Calculated properties

Q: What does HSE06 hybrid DFT give for the (001) facet of Na4SnSe4 (sodium tin selenide) (P-42_1c) (film thickness 10.9 Å)?
A: The electron affinity is 3.68 eV.